Within rev-vdW-DF2, a bilayer of PtSSe (Se-Pt-S from the bottom) on PtS2 in AbC BaC stacking (sites lettered from the bottom, anions in capitals, strained to a common lattice) (remark: not checked against measurements) is found to have an E_v vs. top-surface vacuum level of -6.389 eV and a conduction band edge E_c relative to the vacuum level on the upper side of -5.495 eV.
A Zn atom (bonded to 4 O at 1.92 to 2.08 Å) (the lower in coupling of 2 such) in amorphous indium-zinc oxide (1:2 In:Zn) (undefected host, quenched structure no. 3) was studied in HSE06 on r²SCAN geometries (remark: such values missed their lab check; a learned potential made the glass), where its C_Q (e²qQ/h) of ⁶⁷Zn equals 24.6 MHz.
A Zr atom (bonded to 6 O at 2.07 to 2.33 Å and 1 N at 2.35 Å; bonded to the added N; 3.0 Å into the monoclinic ZrO2(010) from the electrode's outer plane) at N on O's site (0.7 Å outside the electrode's outer plane) in a stack of monoclinic ZrO2(010) between TiN(001) electrodes with 5.5 more O per nm² was studied in r²SCAN (remark: one small model of the interface; includes a wider rearrangement of the stack; atoms move off their sites), where its net atomic charge of Zr from Bader analysis of the ground state equals 2.64 e and its electron accumulation on the atom upon its core ionization, counted over bands within approx. 1 eV of the Fermi level equals 0.55.
The reaction SiHCl2* → SiCl2* + H* (decomposition of an adsorbed fragment; the group's H moves to a surface Si atom that is three or more bonds from its site, and its Si atom bonds to a surface Si atom that is bonded to its site) at neighbouring atoms of two dimers in one row (Si-SiHCl2 and Si-H) on otherwise clean Si(001)-(2×1) surface (in-plane supercell area 2.36 nm²) was studied in transition-state theory on rev-vdW-DF2//r²SCAN+rVV10 (remark: r2SCAN+rVV10 missed its lab check on barriers; a lower path may exist; the reference surface isn't in its lowest form; the reference surface relaxed to a lower form), where its log10 k (k in s⁻¹) at 400 °C equals 6.9, its log10 k (k in s⁻¹) at 600 °C equals 8.3, its log10 k (k in s⁻¹) at 800 °C equals 9.2 and its log10 k (k in s⁻¹) at 1000 °C equals 9.8.
Within HSE, the (Zr_Al–Ge_Al) defect complex in wurtzite AlN (charge +1, spin 1/2, about Cs symmetry, nucleus: N with 1 Ge at 1.89 Å and 3 Al at 1.91 to 1.93 Å, 5.02 Å from the atom with the most spin) (remark: this charge is never the stable one) is found to have a smallest-magnitude principal value of the ¹⁴N hyperfine tensor of 4.40 MHz, an intermediate-magnitude principal value of the ¹⁴N hyperfine tensor of 4.41 MHz, a principal ¹⁴N hyperfine coupling constant of largest magnitude of 5.53 MHz and a core-polarization correction to the ¹⁴N Fermi-contact hyperfine coupling of -0.25 MHz.
Within r²SCAN, C on Si's site near the interface of nitrided SiO2 on the polar faces of 4H-SiC (0.9 Å into the amorphous SiO2 from interface 2, the C face, (000-1), of 4H-SiC against nitrided SiO2, at a site bonded to 1 C + 3 O) (remark: one site in one model; includes a wider rearrangement of the stack; its depth differs with its charge; the same calculation in HSE06 missed its lab check) is found to have an effective correlation energy U_eff at charge state 0 of 4.85 eV and an effective correlation energy U_eff at charge state -1 of -1.91 eV.
a Si vacancy defect near the (001) Si/Si₂N₂O interface (9.0 Å into Si from interface 2, 4-fold Si-coordinated site) was studied in r²SCAN (remark: one site in one model; a nearby site is lower; a lower state of another sort isn't counted; the defect moves or rebonds away from this site; a broken-symmetry spin state; the same calculation in HSE06 missed its lab check), where its effective correlation energy U_eff at charge state 0 equals 0.44 eV.
Within rev-vdW-DF2//r²SCAN+rVV10, the reaction Al(OH)* + 2 F* → Al vacancy + AlF2(OH)(g) at a top Al atom (originally bonded to 3 F and 3 O) on α-Al₂O₃(0001) slab with a fluorinated surface holding 10.2 F per nm² (1.37 nm² cell of a rebuilt version of the surface) (remark: not checked against measurements; the surface has many rebuilt forms, and lower ones may exist) is found to have an energy to desorb the etch product of 4.70 eV.
The reaction Y* + 3 F* + 3 HBr(g) → Y vacancy + YBr3(g) + 3 HF(g) at a top Y atom (originally bonded to 8 F) on (010) YF₃ (1.66 nm² slab cell) was studied in rev-vdW-DF2//r²SCAN+rVV10 (remark: r2SCAN+rVV10 missed its lab check on which materials etch), where its total reaction energy per atom removed equals 5.81 eV.
Within r²SCAN, a Zn atom (bonded to 5 O at 2.02 to 2.37 Å) in amorphous In-Zn oxide (In:Zn = 2:1) (defect-free, quenched sample 7) (remark: such values missed their lab check; a learned potential made the glass) is found to have a C_Q (e²qQ/h) of ⁶⁷Zn of 14.1 MHz and an asymmetry η_Q of the quadrupole coupling tensor of 0.58.
anatase TiO₂:W (I41/amd) with W_Ti on 3.12% of Ti sites, 9.1×10²⁰ cm⁻³ (periodic charge-neutral doping, pristine r2SCAN lattice constants, SOC not included) was studied in TASK on r²SCAN geometries (remark: the same calculation in HSE06 missed its lab check), where its optical effective mass of the undoped host in the rigid-band approximation at the same electron concentration equals 1.13 m0 and its unscreened plasmon energy of the undoped host at matched electron density in the rigid-band approximation (RBA) equals 1.50 eV.
Within GGA-PBEsol, rutile TiO2 with 4 V for Ti and 1 Ti vacancy in 16 formula units (lowest arrangement found, stress-free, space group C2, the ideal rutile cell's axes a ≤ b) (remark: not checked against measurements; functionals disagree on how polar it is; undoped rutile TiO2 comes out much too soft; includes local shifts around the defects) is found to have an average polar displacement of Ti along a of 0.017 Å, an average Ti polar off-centering along b of 0.017 Å and a c component of the average Ti polar displacement of 0.000 Å.